Calculated properties

r²SCAN gives Co2Fe3(0001) surface [R-3m, rhombohedral] (d_slab = 4.1 Å) (remark: doubtful: it includes the strain energy of another functional's geometry) an E_surf of 2.81 J/m².
LDA gives rock-salt indium nitride(001) surface [Fm-3m, cubic] (d_slab = 9.3 Å) an E_surf of 1.04 J/m².
PET-OMat-S (machine-learned potential) gives ordered Zr0.5Ti0.5N(11-20) surface [P-6m2, hexagonal] (d_slab = 4.6 Å) an E_surf of 2.10 J/m².
MACE-MPA-0 (machine-learned potential) gives the (11-20) surface of TaNbCN [R3m] (4.7 Å film) an E_surf of 2.51 J/m².
r²SCAN gives Nb3S4(0001) surface [P6_3/m, hexagonal] (d_slab = 5.0 Å) an E_surf of 1.10 J/m².
MACE-MPA-0 (machine-learned potential) predicts that ZnHg3Cd2Te6(010) surface [Cm, monoclinic] (d_slab = 20.2 Å) has an E_surf of 0.11 J/m².
PET-OMat-S (machine-learned potential) predicts that Si3C(100) surface [Pmn2_1, orthorhombic] (d_slab = 5.0 Å) has an E_surf of 1.36 J/m².
r²SCAN gives Al2GaInN4(100) surface [I-4, tetragonal] (d_slab = 6.8 Å) an E_surf of 2.88 J/m².
EAM (force field) predicts that D023 zirconium trialuminide(100) surface [I4/mmm, tetragonal] (d_slab = 8.0 Å) has an E_surf of 1.02 J/m².
PET-OMAD-S (machine-learned potential) predicts that PbGeSSe(100) surface [Pmn2_1, orthorhombic] (d_slab = 4.0 Å) has an E_surf of 0.27 J/m².
SevenNet-0 (machine-learned potential) predicts that Co2Fe(11-20) surface [P-6m2, hexagonal] (d_slab = 4.9 Å) has an E_surf of 2.21 J/m².
r²SCAN predicts that rutile titanium dioxide(001) surface (d_slab = 14.6 Å) has an E_surf of 1.44 J/m². When TiO2 (rutile, P42/mnm) is measured, the mean surface energy is 2.2 J/m² (calorimetry).